DFT results

A complex of substitutional Ba on the Hf site and substitutional Ta on the Hf site in monoclinic HfO2 [P21/c, No. 14] (charge 0, spin 1/2, about C1 symmetry, nucleus: Hf with 7 O at 1.97 to 2.45 Å, 2.27 Å from the atom with the most spin) was studied in DD-PBE0 on HSE06 geometries (remark: this charge is never the stable one), where its Voronoi atomic spin population ρ equals -0.013 electrons.

Within DD-PBE0 on HSE06 geometries, Ga on Si's site next to Mg on Si's site in 4H-SiC [P63mc] (4H polytype, charge -1, spin 1, on the hexagonal site of Si and the quasi-cubic site of Si, about C1 symmetry, nucleus: Si with 4 C at 1.85 to 1.89 Å, 5.02 Å from the atom with the most spin) (remark: the ground state is unsure) is found to have a Voronoi atomic spin population ρ of 0.003 electrons.

A complex of substitutional W on the Hf site and a vacancy on the Hf sublattice in ordered Hf0.5Zr0.5O2 [Pc, No. 7] (polar orthorhombic phase, Hf and Zr in alternate (001) planes, charge -3, spin 1/2, about C1 symmetry, nucleus: Hf with 7 O at 2.07 to 2.21 Å, 3.75 Å from the atom with the most spin) was studied in HSE06, where its Voronoi atomic spin population ρ equals 0.002 electrons and its d-orbital spin population in the atom's PAW sphere equals 0.002 electrons.